DFT results

Formula; Symmetry; Case; Theory; Remark; Result
α-cristobalite SiO2(101) slab terminated by 2.4 Me3SiO and 2.4 OH groups per nm² of surface; -; "Hf atom (in a molecule with no bond to the surface; bonded to 4 O) of intact adsorbed Hf(OMe)4, adsorption density 0.61 nm⁻²"; r²SCAN ΔSCF on r²SCAN+rVV10 geometries; "not checked against measurements; one of several forms of this termination; less sure for a transition metal in a compound"; "Hf 4f7/2 core-level shift relative to Hf bonded to 4 O in gas-phase Hf(OMe)4 -0.37 eV; initial-state part of the Hf 4f7/2 shift (relative to Hf bonded to 4 O in gaseous Hf(OMe)4) 0.36 eV; final-state (screening) part of the Hf 4f7/2 shift (relative to Hf bonded to 4 O in gaseous Hf(OMe)4) -0.73 eV"
BaTiO3; #99; decohesion between adjacent (101) planes, tetragonal perovskite structure, fracture between layers 0.05 Å apart, O on both new surfaces; r²SCAN; "in r2SCAN the structure is unstable, or nearly so, even before it's strained; on a k-mesh that may miss the band edges"; "computed bandgap at a rigid opening displacement of 0.15 Å 2.19 eV; computed bandgap at a rigid opening displacement of 0.3 Å 2.04 eV; computed bandgap at a rigid opening displacement of 0.45 Å 1.87 eV; computed bandgap at a rigid opening displacement of 0.6 Å 1.68 eV; computed bandgap at a rigid opening displacement of 0.8 Å 1.44 eV; computed bandgap at a rigid opening displacement of 1.05 Å 1.13 eV"
AlN(0001), with three F for every four top Al atoms; -; "surface Al atom (bonded to F and 3 N; 1.7 Å below the adsorbate-free surface's top heavy atom; one of 2 alike) beside reacted InMe3 (split into C2H6In (on Al and F) and CH3 (on Al)), coverage 1.00 per nm²"; PBEsol ΔSCF on r²SCAN+rVV10 geometries; "its lab check passed, but had no case like this; the slab has an unscreened polarization field; the slab's own field lowers the top's lines by roughly 0.55 eV against the substrate's; other products may be lower"; EB(Al 2p3/2) − EB(substrate Al 2p3/2) -0.51 eV
amorphous In-Ga oxide (In:Ga = 1:5); -; O atom (bonded to 3 In and 1 Ga at 2.06 to 2.26 Å), defect-free, quenched sample 8; HSE06 on r²SCAN geometries; "such values missed their lab check; a learned potential made the glass; the sign means little, as η is near 1"; C_Q(¹⁷O) -2.08 MHz